Calculated properties

optB88-vdW//rev-vdW-DF2 predicts that the reaction Co(iPr-amd)2* → Co(CH3CH(CH3)NC(CH2)NCH(CH3)CH3)(iPr-amd)* + H* on Si-terminated CoSi2(111) precovered with 6.1 H per nm² (1.49 nm² cell, iPr-amd: N,N'-diisopropylacetamidinate) (remark: the same calculation in rev-vdW-DF2 missed its lab check on clean surfaces' barriers; the clean surface was searched harder than the layer) has a ΔE$_{TS}$ relative to the clean surface (gas-phase reference for both) of 0.58 eV.
r2SCAN+rVV10 gives a surface N atom (bonded to H and Si, and to V of the adsorbate; donating an H bond to N; level with the adsorbate-free surface's top heavy atom) beside the adsorbed product of the step N-H* + VO(OiPr)3 → N-VO(OiPr)2* + iPrOH on β-Si3N4(0001) with 6.0 NH2 and 6.0 NH per nm² (coverage 0.67 per nm²) (remark: the product may have lower forms) a N–H bond length of 1.02 Å, a N–Si bond length of 1.74 Å, a N(surface)-V(adsorbate) bond distance of 1.83 Å and a H···acceptor distance of the hydrogen bond donated to N of 1.96 Å.
r2SCAN+rVV10//rev-vdW-DF2 gives Mo(CH$_{2}$CHCHCH$_{2}$)$_{3}$* dissociation to Mo(CH$_{2}$CHCHCH$_{2}$)$_{2}$(CH$_{2}$CHCHCH)* + H* on O/Mo(110) with 11.4 O atoms/nm² (1.75 nm² cell) (remark: the same calculation in rev-vdW-DF2 missed its lab check on clean surfaces' barriers; the layer has a lower arrangement that the search missed; a lower path may have been missed; any barrier to entering the layer is left out) an E$_{a}$,app (from the gas-phase reactant) of -1.75 eV.
RPBE on r2SCAN geometries gives Zn on B's site in ZrB2 (P6/mmm) (rich limits set by the pure elements or spontaneous vacancies, ignoring other compounds) (remark: not checked against measurements; may not be converged with the cell's size) a defect formation energy of dissolved Zn, Zr-rich chemical potentials, bulk Zn reference of 1.47 eV and a defect formation energy of dissolved Zn, B-rich chemical potentials, bulk Zn reference of 2.97 eV.